Calculated properties

Within DFT (r2SCAN), Al4Au3AgCa2 (space group P-4m2, tetragonal) is found to have an ε_2^inter(0.5 eV) of 105, an ε_2^inter(0.75 eV) of 70, an ε_2^inter(1 eV) of 36, an ε_2^inter(1.25 eV) of 21, an ε_2^inter(1.5 eV) of 17 and an ε_2^inter(2 eV) of 11. Within DFT (r2SCAN), Ga4Zn3PtBa2 (space group P-4m2, tetragonal) is found to have an ε_2^inter(3 eV) of 9.2 and an ε_2^inter(5 eV) of 6.1. Pd2ScLi (space group P4/mmm, tetragonal) was studied in DFT (r2SCAN), where its ε_2^inter(0.5 eV) equals 58, its ε_2^inter(0.75 eV) equals 45, its ε_2^inter(1 eV) equals 34, its ε_2^inter(1.25 eV) equals 20, its ε_2^inter(1.5 eV) equals 15 and its ε_2^inter(2 eV) equals 13. Within DFT (r2SCAN), Mg3Ca (space group P63/mmc, hexagonal) is found to have an ε_2^inter(0.5 eV) of 143, an ε_2^inter(0.75 eV) of 54, an ε_2^inter(1 eV) of 25, an ε_2^inter(1.25 eV) of 23, an ε_2^inter(1.5 eV) of 13 and an ε_2^inter(2 eV) of 7.5.